Crystal & Symmetry & Case & Functional & Work function [eV] \\
\hline
Y5Pt2Sb & I4/mcm & (101) surface, ending in Y over Y and Pt & r²SCAN & 2.79 \\
ZnMg₂Sb₂(011̄1) surface & P3m1 & top layer Sb, then Mg & r²SCAN & 4.26 \\
Nd3Pt7Sb4 & C2/m & (001) surface, ending in Pt over Sb & r²SCAN & 4.34 \\
Ni₉Mg₂La(0001) surface & R3̄m & top layer LaNi₂, then 3 Ni & r²SCAN & 3.28 \\
Ir₂FeSr₆O₁₂(110) surface & C2/m & top layer O, then Sr, O, IrO, O, Sr, O, Sr, O and IrO & r²SCAN & 3.94 \\
LaRh3Si2 & Imma & (101) surface, ending in Rh over 2 Si & r²SCAN & 4.25 \\
CoGdSi₃(101) surface & I4mm & top layer a half-occupied layer of Gd, then Si & r²SCAN & 3.01 \\
Zr₇S₁₂(011) surface & P1̄ & top layer 2 S, then 2 S, 2 Zr, 2 S and 2 Zr & r²SCAN & 4.89 \\